Computed values

crystal  symmetry  theory  electronic part of the relative permittivity (ε$_{el}$)  ε$_{ion}$  RI  optical birefringence  sub-bandgap reflectance  electronic polarizability [Å³ per formula unit]
Y$_2$VO$_5$  C2/c, monoclinic  r2SCAN+U and HSE06  3.79  11.3  1.95  0.077  0.103  12.9
YNb$_3$(PO$_4$)$_6$  R3, rhombohedral  r2SCAN meta-GGA  3.23  7.68  1.80  0.038  0.081  50.7